First-principles data

crystal; system; functional; remark; EB(Ga 2p) − ⟨EB(Ga 2p, defect-free film)⟩ [eV]
InGaZnO4 (amorphous, low density, 5.24 g/cm³); "Ga atom (neighbours O at 1.81, 1.82 and 1.82 Å; H at 1.72 Å; nearest metal Ga at 3.22 Å; 1.72 Å from the defect) at an O vacancy holding two H (charge +2; as one H on metal and a hydroxyl; the missing O was bonded to 2 Ga and 2 Zn; nearest metals Ga at 1.8 Å, Ga at 1.9 Å, Zn at 2.6 Å, Zn at 3.4 Å and Zn at 3.6 Å)"; r²SCAN ΔSCF; "not checked against measurements; a learned potential made the glass; includes a lasting rearrangement of the glass; without the cell's charged background, about 0.2 eV higher per unit of positive charge"; 0.25